Computed values

SnSiS3 (space group Pnma), (100) surface by r2SCAN+rVV10 (remark: perhaps lowered by a distortion) => γ_surf 0.3 J/m^2
ScTiPt2 (space group Fm-3m), (331) surface by r2SCAN+rVV10 => γ_surf 1.6 J/m^2
BaRu3C (111) (space group No. 221) by r2SCAN meta-GGA (remark: perhaps lowered by a distortion) => γ_surf 0.5 J/m^2
BaMgPt (001) (space group No. 62) by r2SCAN meta-GGA => γ_surf 0.6 J/m^2
Ta6CN2 (space group P-31m), (10-11) surface by r2SCAN meta-GGA => γ_surf 3.0 J/m^2
LaLuO3 (space group R3c), (02-21) surface by r2SCAN meta-GGA => γ_surf 1.4 J/m^2
α-CsPbI3 (space group Pm-3m), (110) surface by r2SCAN+rVV10 => γ_surf 0.2 J/m^2
ThGe2 (111) (space group No. 63) by r2SCAN meta-GGA => γ_surf 0.9 J/m^2
Pt2CuGa (102) (space group No. 123) by r2SCAN meta-GGA => γ_surf 1.4 J/m^2
Hf2PdH2 (112) (space group No. 139) by r2SCAN meta-GGA => γ_surf 1.8 J/m^2
Cs2YbCl4 (116) (space group No. 139) by r2SCAN+rVV10 (remark: perhaps lowered by a distortion) => γ_surf 0.4 J/m^2
RbRh2BiSb (001) (space group No. 107), alternate slab termination by DFT (PBE) => γ_surf 0.3 J/m^2
ε-ZrH2 (213) by r2SCAN+rVV10 => γ_surf 1.8 J/m^2
CsPt2Pb (0001) (space group No. 194), alternate slab termination by r2SCAN+rVV10 => γ_surf 0.6 J/m^2
LaPtGe2 (103) (space group No. 71) by r2SCAN meta-GGA => γ_surf 1.0 J/m^2
Ba2MgGe2 (100) (space group No. 127) by r2SCAN meta-GGA => γ_surf 0.5 J/m^2